## a-In-Ga-O (cation ratio In:Ga = 1:2), In atom (neighbours O at 2.08, 2.12, 2.12, 2.17 and 2.33 Å; nearest metal In at 3.18 Å; 2.23 Å from the defect) at an O vacancy with one H 3.7 Å away (charge 0; as H on metal; the missing O was bonded to 3 Ga; the metals nearest to the vacant site are Ga at 1.7 Å, In at 2.2 Å, In at 2.3 Å, In at 3.0 Å and Ga at 3.4 Å)
HSE06 on r2SCAN geometries results
remark: a learned potential made the glass; this form is never the stable one in HSE06
net s spin on the atom (in its PAW sphere): 0.014 electrons
net p spin on the atom (in its PAW sphere): 0.013 electrons
net d spin on the atom (in its PAW sphere): 0.008 electrons

## a 5-layer stack of MoSe2 in AbA BcB CaC BcB CaC stacking, sites lettered from the bottom, anions in capitals
rev-vdW-DF2 results
remark: not checked against measurements
valence band maximum relative to the vacuum above: -5.253 eV
conduction band minimum relative to the vacuum above: -4.348 eV

## interstitial hydrogen in amorphous indium tungsten oxide (In:W = 5:1), local coordination 3 In, mean of 3 sites
HSE06 hybrid DFT results
remark: a learned potential made the glass; probably too shallow; leaves out levels buried in the valence band
filled Kohn-Sham level of H relative to the conduction band minimum (charge -1): -2.58 eV

## dissociation of adsorbed SiH2Cl2 into adsorbed SiHCl2 and H on the O-covered, Si-terminated Mo3Si(110) surface (17.0 O nm⁻²), 1.35 nm² surface supercell
r2SCAN+rVV10//rev-vdW-DF2 results
remark: the same calculation in rev-vdW-DF2 missed its lab check on clean surfaces' barriers; the layer has a lower arrangement that the search missed; the barrier may be too high, as the path starts above the reactants' lowest state; the surface itself rearranges; counts from the reactant's rearranged layer; the top may be too high, as its layer is in a higher form than the reactant's; the search may have missed a lower arrangement of the layer; may include a further rebuilding of the surface
energy of the transition state relative to the gas-phase reactant: 5.97 eV

## V_Si near the polar-face nitrided SiO2–4H-SiC interface, 5.8 Å into the 4H-SiC from interface 1, the Si face, (0001), of 4H-SiC against nitrided SiO2, at a site bonded to 4 C
r2SCAN meta-GGA results
remark: one site in one model; the defect moves or rebonds away from this site; includes a wider rearrangement of the stack; the same calculation in HSE06 missed its lab check
transition level above valence band of 4H-SiC (+2/+1): 0.97 eV
transition level above valence band of 4H-SiC (+1/0): 1.57 eV

## Si, arsenic at a substitutional site adjacent to selenium at a substitutional site, charge 0, spin 1/2, about C3v symmetry, nucleus: Si with 4 Si at 2.36 Å, 5.81 Å from the atom with the most spin, mean of 6 alike
r2SCAN on HSE06 geometries results
remark: probably depends on the cell's size; the isotropic part lacks core polarization
isotropic ²⁹Si hyperfine coupling a: -19.5 MHz
axial ²⁹Si hyperfine coupling b (A∥ = a + 2b): -0.51 MHz

## ZrSiO4 with an amorphous structure, one N2 molecule, at one cell's bottleneck, in a ring of 1 Zr, 6 Si and 7 O atoms, centred 1.69 Å from the nearest atom of the undisturbed glass, closest contact N to O 2.46 Å
r2SCAN+rVV10 results
remark: not checked against measurements; a learned potential made the glass
barrier to permeation (highest point of the easiest path through the glass, relative to the free gas): 1.93 eV
barrier to diffusion (highest point of the easiest path through the glass, relative to the lowest site): 2.18 eV
zero-point correction to the barrier to permeation: 0.07 eV

## amorphous InGaZnO_x (In/Ga/Zn molar ratio 1/1/2), O atom (of those within 4 Å) whose 1s level changes most at an O vacancy (charge 0)
r2SCAN with half a core hole results
remark: such values missed their lab check; a learned potential made the glass; some sites may ionize in a larger cell; some sites aren't minima in HSE06; some sites include a lasting rearrangement of the glass
shift of the onset of the O K-edge absorption (relative to the same atom without the defect, mean over 32 sites): -0.22 eV
shift of the onset of the O K-edge absorption (relative to the same atom without the defect, lowest of 32 sites): -0.91 eV
shift of the onset of the O K-edge absorption (relative to the same atom without the defect, highest of 32 sites): 0.67 eV
scatter (1σ) of the shift of the onset of the O K-edge absorption (over 32 sites): 0.40 eV
shift of the onset of the O K-edge absorption (relative to the same atom without the defect, mean over the 4 sites where it's bonded to 2 Ga and 1 Zn): -0.25 eV
shift of the onset of the O K-edge absorption (relative to the same atom without the defect, mean over the 3 sites where it's bonded to 1 Ga and 3 Zn): -0.23 eV

## m-HfO2, barium atom occupying a hafnium lattice site adjacent to a barium atom occupying a hafnium lattice site, charge -1, spin 1/2, about C1 symmetry, nucleus: Ba with 9 O at 2.35 to 3.32 Å, part of the defect, 2.57 Å from the atom with the most spin
PBEsol on HSE06 geometries results
remark: this charge is never the stable one
quadrupole coupling eQVzz/h of ¹³⁷Ba: -102 MHz
net spin on the atom (in its Voronoi cell): -0.002 electrons

## galena (PbS) (Fm-3m, No. 225), molybdenum at an interstitial site
DD-RSH-CAM results
distance from the Mo atom to its nearest neighbour, S (charge +4): 2.33 Å
distance from the Mo atom to its nearest neighbour, S (charge +3): 2.43 Å
distance from the Mo atom to its nearest neighbour, S (charge +2): 2.46 Å
distance from the Mo atom to its nearest neighbour, S (charge +1): 2.47 Å

## GaP (F-43m), recoiling Ga atom, bonded to 4 P, 144-atom cell at 0 K, kicked along [0.27 -0.77 1], 48° from pointing at a bonded neighbour, on a line that passes 0.9 Å from the Ga atom 3.8 Å ahead
r2SCAN molecular dynamics results
remark: not checked against measurements; from the kinematics of one head-on collision with a free atom
minimum H ion energy to give the threshold recoil (for any lasting damage): 222 eV
minimum He ion energy to give the threshold recoil (for any lasting damage): 60.9 eV
minimum B ion energy to give the threshold recoil (for any lasting damage): 26.9 eV
minimum F ion energy to give the threshold recoil (for any lasting damage): 18.6 eV
minimum Ar ion energy to give the threshold recoil (for any lasting damage): 13.5 eV
minimum As ion energy to give the threshold recoil (for any lasting damage): 12.5 eV

## CdTe, indium atom occupying a cadmium lattice site, most stable configuration of each charge state
DD-r2SCAN results
remark: not checked against measurements
isotropic principal value of the elastic dipole (positive if it expands the crystal) (charge +1, Fermi level at the valence band top): 1.7 eV